Simulation summary

compound & space group & case & theory & remark & lowest Γ-point phonon frequency excluding acoustic modes (imaginary reported as negative) [cm-1] \\
\hline
RbCsPtF6 & P312 & - & SevenNet-0 (machine-learned potential) & - & -32.10 \\
LaAg$_2$Al$_2$ & I4/mmm, #139 & (110) biaxial strain, ε = +1.5% & PET-MAD-S 1.6 (machine-learned potential) & doubtful: it relaxed to a cell whose proportions differ from the given one's by over 8% & 78.93 \\
NbZn & P4/mmm & - & HSE06 & - & 181.7 \\
HfPd6Cd & P4/mmm & - & r²SCAN & - & 87.84 \\